Calculated properties

With PET-MAD-S 1.6 (machine-learned potential), we obtain for Na2HgSnCl6 (space group R3) a formation energy of -1.4 eV per atom.

Calculations on Ca2Ni3Sn (space group R-3m) with optB88-vdW (remark: doubtful: it includes the strain energy of another functional's geometry) yield a formation energy of -0.4 eV per atom.

With LAK, we obtain for Nb6GePt (space group Pm-3) a formation energy of -0.4 eV per atom.

Calculations on Fr2K2OCl2 (space group I4/mmm) with rSCAN yield a formation energy of -1.7 eV per atom.